Simulation summary

formula, space group, case, method, remark, result
orthorhombic lanthanum scandium iridium antimonide (La2ScIr4Sb3), No. 21, "silver incorporated on the iridium sublattice (site 1 of 3), 1-in-12 replacement", optB86b-vdW, doubtful: it includes the strain energy of another functional's geometry, energy of substitution 0.64 eV
monoclinic Cd2Si2P3As, No. 5, "tin incorporated on the silicon sublattice, 12.5% Sn doping", OFR2, -, calculated widest DOS gap near the Fermi level EF 1.375 eV; calculated HOMO-LUMO energy gap ΔEHL 1.375 eV
GdPt2Si2, P4/nmm, "(100) surface, 6.3 Å film", BEEF-vdW, -, magnetic moment per atom 1.43 Bohr magnetons per atom
D019 MoCo3, No. 194, "nickel incorporated on the molybdenum sublattice, 1-in-6 replacement", PBEsol, -, spin polarization ratio near the Fermi energy -14.95 %; net magnetic moment of the simulation cell (spin only) 11.1 μB; largest local spin magnetic moment μ_spin 0.856 μB
Mn2Pd4InSn, R-3m, "neutral Sn-on-Pd antisite (next to 1 In, 4 Mn and 3 Sn), 32-atom cell, from the pure elements", SCAN+rVV10, doubtful: it includes the strain energy of another functional's geometry, formation enthalpy 2.49 eV
Sc3CoIn2, P4/mmm, -, HSE06, doubtful: it includes the strain energy of another functional's geometry, E_f -0.58 eV atom⁻¹
orthorhombic calcium magnesium zinc selenide (CaMgZn2Se4), No. 38, -, PET-OMAD-S (machine-learned potential), -, ω_max(Γ) of the simulation cell 275.0 cm⁻¹
monoclinic indium manganese hafnium sulfide (In2MnHf2S6), No. 12, -, r2SCAN, -, average nearest-neighbor distance around Hf (CN = 6) 2.543 Å
monoclinic Cd3S2O, No. 9, -, HSE06, -, calculated band-gap energy 1.60 eV
triclinic hafnium tantalum carbide (Hf3Ta4C7), No. 2, "scandium incorporated on the hafnium sublattice (site 2 of 2), 1-in-6 replacement", PBEsol, -, energy of substitution 0.22 eV
tetragonal potassium scandium bismuth selenide (K2Sc2Bi2Se), No. 139, "chlorine incorporated on the selenium sublattice, 1-in-5 replacement", TM, doubtful: it includes the strain energy of another functional's geometry, energy of substitution -0.02 eV
orthorhombic intermetallic Ru2Ni3Pt5Pd2, No. 44, -, HSE06, "doubtful: the cells may be in different spin or electronic states, so their differences needn't come from the stated change", DOS within ~0.4 eV of EF 0.570 states/eV per atom
SrSiO3, Pm-3m, -, mTASK, -, calculated widest DOS gap near the Fermi level EF 5.423 eV; calculated HOMO-LUMO energy gap ΔEHL 5.423 eV
trigonal yttrium hafnium nitride (Y2HfN3), No. 164, "neutral yttrium on the hafnium site, 24-atom supercell", r2SCAN+rVV10+SOC, -, DOS within ~0.4 eV of EF 0.145 states/eV per atom
CsCl-type PdAl, -, -, MS1, -, DOS within ~0.4 eV of EF 0.315 states/eV per atom
monoclinic NaLiMnBr2Cl2, No. 6, -, MACE-MPA-0 (machine-learned potential), -, G_Hill 9.43 GPa; VRH Young's modulus 24.21 GPa; ω_max(Γ) of the simulation cell 304.6 cm⁻¹; enthalpy of mixing ΔH_mix from the Pmm2 end members Li2MnBr2Cl2 and Na2MnBr2Cl2 -0.671 meV/atom; isotropic Poisson ratio (VRH) 0.283; longitudinal wave velocity of the polycrystalline aggregate 3.237 km/s
orthorhombic strontium palladium arsenide (Sr3Pd2As3), No. 63, -, PET-MAD-S 1.6 (machine-learned potential), -, G_Hill 31.29 GPa; VRH Young's modulus 78.29 GPa; isotropic Poisson ratio (VRH) 0.251; longitudinal wave velocity of the polycrystalline aggregate 3.991 km/s; transverse elastic wave velocity in the polycrystal 2.301 km/s; Debye temperature from elastic wave velocities 261.6 K
tetragonal intermetallic BaPd2Sn2(100) surface, No. 129, film thickness 4.7 Å, HISS+SOC, -, calculated band-gap energy 0.00 eV
orthorhombic intermetallic TiTaW4, No. 65, -, PBEsol, -, Debye temperature from elastic wave velocities 331.4 K
intermetallic VIrGa, -, "slab cut parallel to the (10-10) plane, ~12 Å thick, indexed on the ordered crystal's axes, outermost Ga replaced by Si", HSE06, -, calculated band-gap energy 0.00 eV
monoclinic BiSb5Se6Te3, No. 8, -, HSE06+D3(BJ), doubtful: it includes the strain energy of another functional's geometry, E_f -0.20 eV atom⁻¹
Ta4WCr, P4/mmm, -, SevenNet-l3i5 (machine-learned potential), -, incompressibility 214 GPa
trigonal ytterbium zinc arsenide (YbZn2As2), No. 164, "(11-20)-oriented surface, film thickness 4.1 Å", PBEsol, -, surface energy σ 0.76 J/m²
Y3Co2, P-3m1, "(0001) surface, 11.6 Å film", r2SCAN, -, calculated band-gap energy 0.00 eV